Simulation summary

| compound | symmetry | case | theory | substitution energy E_sub [eV] |
|---|---|---|---|---|
| Hf2PdSi2 | C2/m | Ge substituting for Si (next to 5 Hf, 3 Pd and 1 Si), 1 in 12 | PBEsol | 0.56 |